First-principles data

r²SCAN run on Ir [Fm-3m], Nb on Ir's site at the intrinsic stacking fault on (111) (remark: this method missed its lab check) finished: change in fault energy per 1% of sites, estimated for a dilute random solid solution = -27.3 mJ/m²